Formula & System & Theory & Remark & O–Ga bond length [Å] & d(O–Mo_ads) [Å] \\
\hline
amorphous InGaZnO$_4$ with a surface OH density of 6.9 nm⁻² & surface O atom (bonded to Ga, and to Mo of the adsorbate; 1.3 Å below the adsorbate-free surface's top heavy atom; one of 2 alike) beside the adsorbed product of the step O-H* + O-MoF5* → (O)2MoF4* + HF (earlier: MoF6 binds at O-H and loses F as HF), 0.86 nm⁻² coverage & r2SCAN+rVV10 & one small patch, and a learned potential made the glass; the surface is metastable, as it has a lower form; the product may have lower forms & 2.08 & 1.74 \\